| Formula | System | Theory | Remark | Result |
|---|---|---|---|---|
| bare (111)-oriented silver surface | ordered monolayer of the phosphonic acid C10H6F17O3P (R-PO(OH)2 → RPO3* + H2, R = 1H,1H,2H,2H-perfluorodecyl), 2.78 × 10¹⁴ molecules/cm², 1 per cell | BEEF-vdW on rev-vdW-DF2 geometries | not checked against measurements | reaction energy per molecule relative to the uncoated surface and gas-phase molecules (negative = favorable) -0.44 eV; surface work function prior to functionalisation 4.65 eV |
| clean rutile SnO$_2$(110) | ordered monolayer of the thiol C7H8S (R-SH → RS* + H*, R = benzyl, H* on a surface anion), 2.33 × 10¹⁴ molecules/cm², 1 per cell | BEEF-vdW on rev-vdW-DF2 geometries | not checked against measurements; sensitive to the slab's thickness | reaction energy per molecule relative to the uncoated surface and gas-phase molecules (negative = favorable) -1.78 eV |
| adsorbate-free anatase TiO$_2$(101) | ordered monolayer of the sulfonic acid C10H5F17O3S (R-SO3H → RSO3* + H*, R = 1H,1H,2H,2H-perfluorodecyl, H* on a surface anion), 2.58 × 10¹⁴ molecules/cm², 1 per cell | rev-vdW-DF2 | not checked against measurements | reaction energy per molecule relative to the uncoated surface and gas-phase molecules (negative = favorable) -2.45 eV; energy change per unit area on reaction of the gas with the uncoated surface (negative if energy is released) -6.3 eV/nm² |
| clean hexagonal La$_2$O$_3$(0001) slab | ordered monolayer of the carboxylic acid C9H18O2 (R-COOH → RCOO* + H*, R = octyl, H* on a surface anion), 4.99 × 10¹⁴ molecules/cm², 2 per cell | optB88-vdW on rev-vdW-DF2 geometries | not checked against measurements; includes a rearrangement of the surface | reaction energy per molecule relative to the uncoated surface and gas-phase molecules (negative = favorable) -2.54 eV |
| bare (111)-oriented nickel surface | ordered monolayer of the alcohol C4H10O (R-OH → RO* + ½ H2, R = butyl), 5.5 × 10¹⁴ molecules/cm², 2 per cell | optB88-vdW on rev-vdW-DF2 geometries | not checked against measurements | reaction energy per molecule relative to the uncoated surface and gas-phase molecules (negative = favorable) -0.88 eV |
| fully OH-capped 4H-SiC(0001) surface, one OH per topmost Si | ordered monolayer of the aminosilane C15H35NOSi (O-H* + R-SiMe2(NMe2) → O-SiMe2R* + HNMe2, R = 11-hydroxyundecyl), 2.44 × 10¹⁴ molecules/cm², 1 per cell | r2SCAN+rVV10 on rev-vdW-DF2 geometries | not checked against measurements; on the hexagonally stacked one of this polytype's two terraces | reaction energy per molecule relative to the uncoated surface and gas-phase molecules (negative = favorable) -1.01 eV |
| hydroxylated α-Al$_2$O$_3$(0001) slab with 15.3 bridging OH per nm² of surface | ordered monolayer of the aminosilane C15H36N2Si (O-H* + R-SiMe2(NMe2) → O-SiMe2R* + HNMe2, R = 11-aminoundecyl), 2.04 × 10¹⁴ molecules/cm², 2 per cell | BEEF-vdW on rev-vdW-DF2 geometries | not checked against measurements | reaction energy per molecule relative to the uncoated surface and gas-phase molecules (negative = favorable) -0.68 eV |
| bare (0001)-oriented rhenium surface | ordered monolayer of the phosphonic acid C10H6F17O3P (R-PO(OH)2 → RPO3H* + ½ H2, R = 1H,1H,2H,2H-perfluorodecyl), 2.54 × 10¹⁴ molecules/cm², 1 per cell | rev-vdW-DF2 | not checked against measurements | reaction energy per molecule relative to the uncoated surface and gas-phase molecules (negative = favorable) -2.65 eV; energy change per unit area on reaction of the gas with the uncoated surface (negative if energy is released) -6.7 eV/nm²; surface work function prior to functionalisation 5.28 eV |
| bare (111)-oriented aluminum surface | ordered monolayer of the phosphonic acid C10H6F17O3P (R-PO(OH)2 → RPO3* + H2, R = 1H,1H,2H,2H-perfluorodecyl), 3.63 × 10¹⁴ molecules/cm², 1 per cell | BEEF-vdW on rev-vdW-DF2 geometries | not checked against measurements; a thicker slab binds a little more weakly | reaction energy per molecule relative to the uncoated surface and gas-phase molecules (negative = favorable) -3.85 eV |
| bare Ir(111) | ordered monolayer of the alcohol C18H38O (R-OH → RO* + ½ H2, R = octadecyl), 3.93 molecules per nm², 1 per cell | BEEF-vdW on rev-vdW-DF2 geometries | not checked against measurements; a thicker slab probably binds a little more strongly | reaction energy per molecule relative to the uncoated surface and gas-phase molecules (negative = favorable) -0.87 eV |
| bare tetragonal SrTiO3(001), SrO-ended | ordered monolayer of C6H6O (R-OH → RO* + H*, R = phenyl, H* on a surface anion), 3.3 × 10¹⁴ molecules/cm², 1 per cell | rev-vdW-DF2 | not checked against measurements | reaction energy per molecule relative to the uncoated surface and gas-phase molecules (negative = favorable) -1.84 eV; energy change per unit area on reaction of the gas with the uncoated surface (negative if energy is released) -6.1 eV/nm² |
| bare CoSi2(111), ending in a Si-Co-Si trilayer | ordered monolayer of the thiol C6H6S (R-SH → RS* + ½ H2, R = phenyl), 4.1 × 10¹⁴ molecules/cm², 2 per cell | rev-vdW-DF2 | not checked against measurements | reaction energy per molecule relative to the uncoated surface and gas-phase molecules (negative = favorable) -1.49 eV; energy change per unit area on reaction of the gas with the uncoated surface (negative if energy is released) -6.1 eV/nm²; surface work function prior to functionalisation 5.30 eV |
| pristine (110) face of NiAl | ordered monolayer of the phosphonic acid C11H26NO3P (R-PO(OH)2 → RPO3H* + ½ H2, R = 11-aminoundecyl), 4.33 × 10¹⁴ molecules/cm², 1 per cell | r2SCAN+rVV10 on rev-vdW-DF2 geometries | not checked against measurements | reaction energy per molecule relative to the uncoated surface and gas-phase molecules (negative = favorable) -3.32 eV; surface work function prior to functionalisation 4.90 eV |
| bare (10$\bar{1}$0)-oriented ruthenium surface | ordered monolayer of the thiol C4H10S (R-SH → RS* + ½ H2, R = butyl), 4.36 × 10¹⁴ molecules/cm², 1 per cell | r2SCAN+rVV10 on rev-vdW-DF2 geometries | not checked against measurements | reaction energy per molecule relative to the uncoated surface and gas-phase molecules (negative = favorable) -2.80 eV; surface work function prior to functionalisation 4.84 eV |
| pristine (10$\bar{1}$0) face of GaN | ordered monolayer of the thiol C12H23F3S (R-SH → RS* + H*, R = 12,12,12-trifluorododecyl, H* on a surface anion), 4.06 × 10¹⁴ molecules/cm², 2 per cell | r2SCAN+rVV10 on rev-vdW-DF2 geometries | not checked against measurements | reaction energy per molecule relative to the uncoated surface and gas-phase molecules (negative = favorable) -3.92 eV |
| bare (111)-oriented platinum surface | ordered monolayer of the phosphonic acid C12H27O3P (R-PO(OH)2 → RPO3* + H2, R = dodecyl), 5 × 10¹⁴ molecules/cm², 1 per cell | optB88-vdW on rev-vdW-DF2 geometries | not checked against measurements | reaction energy per molecule relative to the uncoated surface and gas-phase molecules (negative = favorable) -1.18 eV |
| bare monoclinic ZrO2(001) | ordered monolayer of the sulfonic acid C12H26O3S (R-SO3H → RSO3* + H*, R = dodecyl, H* on a surface anion), 2.48 molecules per nm², 2 per cell | optB88-vdW on rev-vdW-DF2 geometries | not checked against measurements; the surface may rebuild to a lower form; includes a rearrangement of the surface | reaction energy per molecule relative to the uncoated surface and gas-phase molecules (negative = favorable) -4.11 eV |
| pristine (110) face of RuO$_2$ | ordered monolayer of the sulfonic acid C6H6O3S (R-SO3H → RSO3* + H*, R = phenyl, H* on a surface anion), 5.1 × 10¹⁴ molecules/cm², 2 per cell | rev-vdW-DF2 | not checked against measurements; r2SCAN+rVV10's magnetism here may be an artefact; not every molecule is bonded to the surface; without spin, though the layer may be magnetic | reaction energy per molecule relative to the uncoated surface and gas-phase molecules (negative = favorable) -1.77 eV; energy change per unit area on reaction of the gas with the uncoated surface (negative if energy is released) -9.0 eV/nm² |
| bare WC(0001), ending in W | ordered monolayer of the thiol C18H38S (R-SH → RS* + ½ H2, R = octadecyl), 5.47 × 10¹⁴ molecules/cm², 2 per cell | r2SCAN+rVV10 on rev-vdW-DF2 geometries | not checked against measurements | reaction energy per molecule relative to the uncoated surface and gas-phase molecules (negative = favorable) -3.73 eV; surface work function prior to functionalisation 5.15 eV |
| adsorbate-free wurtzite-structure ZnO(10$\bar{1}$0) | ordered monolayer of the phosphonic acid C12H24F3O3P (R-PO(OH)2 → RPO3H* + H*, R = 12,12,12-trifluorododecyl, H* on a surface anion), 2.98 × 10¹⁴ molecules/cm², 1 per cell | optB88-vdW on rev-vdW-DF2 geometries | not checked against measurements | reaction energy per molecule relative to the uncoated surface and gas-phase molecules (negative = favorable) -4.65 eV |
| pristine (001) facet of monoclinic-phase HfO$_2$ | ordered monolayer of the phosphonic acid C6H2F5O3P (R-PO(OH)2 → RPO3H* + H*, R = pentafluorophenyl, H* on a surface anion), 2.53 × 10¹⁴ molecules/cm², 2 per cell | r2SCAN+rVV10 on rev-vdW-DF2 geometries | not checked against measurements; the surface may rebuild to a lower form; protons moved, so the layer isn't quite the equation's product; includes a rearrangement of the surface | reaction energy per molecule relative to the uncoated surface and gas-phase molecules (negative = favorable) -4.73 eV |
| bare RuAl(110) | ordered monolayer of the carboxylic acid C12H24O3 (R-COOH → RCOO* + ½ H2, R = 11-hydroxyundecyl), 5.32 molecules per nm², 2 per cell | rev-vdW-DF2 | not checked against measurements; r2SCAN+rVV10's magnetism here may be an artefact | reaction energy per molecule relative to the uncoated surface and gas-phase molecules (negative = favorable) -2.46 eV; energy change per unit area on reaction of the gas with the uncoated surface (negative if energy is released) -13.1 eV/nm²; surface work function prior to functionalisation 4.94 eV |
| pristine (10$\bar{1}$0) face of AlN | ordered monolayer of the phosphonic acid C12H24F3O3P (R-PO(OH)2 → RPO3H* + H*, R = 12,12,12-trifluorododecyl, H* on a surface anion), 3.24 × 10¹⁴ molecules/cm², 1 per cell | optB88-vdW on rev-vdW-DF2 geometries | not checked against measurements; protons moved, so the layer isn't quite the equation's product | reaction energy per molecule relative to the uncoated surface and gas-phase molecules (negative = favorable) -8.06 eV |
| bare (0001)-oriented cobalt surface | ordered monolayer of the carboxylic acid C7H5F9O2 (R-COOH → RCOO* + ½ H2, R = 1H,1H,2H,2H-perfluorohexyl), 3.17 × 10¹⁴ molecules/cm², 1 per cell | rev-vdW-DF2 | not checked against measurements | reaction energy per molecule relative to the uncoated surface and gas-phase molecules (negative = favorable) -1.42 eV; energy change per unit area on reaction of the gas with the uncoated surface (negative if energy is released) -4.5 eV/nm²; surface work function prior to functionalisation 5.23 eV |